First-principles data

## ZrSiO4 (I4_1/amd, #141), interstitial Mo (Mo_{i})
r²SCAN results
distance between Mo and its nearest neighbor O in the +6 charge state: 1.73 Å
distance between Mo and its nearest neighbor O in the +5 charge state: 1.74 Å
distance between Mo and its nearest neighbor O in the +3 charge state: 2.03 Å
distance between Mo and its nearest neighbor O in the +2 charge state: 2.08 Å
distance between Mo and its nearest neighbor O in the +1 charge state: 2.15 Å
distance between Mo and its nearest neighbor O in the 0 charge state: 2.16 Å